Within r2SCAN ΔSCF on r2SCAN+rVV10 geometries, a Si atom (in C6H18ClGaSbSi2; bonded to 3 C and Sb; one of 2 alike) of the adsorbed product of the step O-GaCl2* + Sb(SiMe3)3 → O-GaCl(Sb(SiMe3)2)* + SiMe3Cl (earlier: GaCl3 monomer binds at O-H and loses Cl as HCl) on (101)-oriented α-cristobalite SiO<sub>2</sub> with a single-silanol surface concentration of 4.9 × 10¹⁴ cm⁻² (at a coverage of 0.61/nm²) (remark: not checked against measurements; the product may have lower forms) is found to have an initial-state part of the Si 2p3/2 shift (relative to Si bonded to 3 C and Sb in gaseous Sb(SiMe3)3) of 0.63 eV.